{"compound": "NaMgAs", "space_group": "P4/nmm", "system": "at 300 K", "method": "r2SCAN meta-GGA", "lattice thermal conductivity along the a axis within a single 100 nm grain [W/m·K]": 2.3, "lattice thermal conductivity κ_L of an individual 100 nm crystallite along the b axis [W/m·K]": 2.3, "lattice thermal conductivity along the c axis within a single 100 nm grain [W/m·K]": 1.0}
{"compound": "Bi2In2Te5", "space_group": "P-3m1", "system": "at 300 K", "method": "r²SCAN+rVV10", "phonon frequency at 50% of cumulative κ_lat (grain size 100 nm) [cm^-1]": 36, "phonon frequency at 90% of cumulative κ_lat (grain size 100 nm) [cm^-1]": 91}